Computed values

Task: estimate the r2SCAN+rVV10 result for a surface F atom (bonded to Al, and to Mo of the adsorbate; level with the adsorbate-free surface's top heavy atom; one of 2 alike) beside intact adsorbed MoO2Cl2 on AlN(10-10), with one F on each top Al and one H on each top N (coverage 1.08 per nm²).
Answer: bond length F-Al 1.70 Å and bond length F-Mo (to the adsorbate) 2.43 Å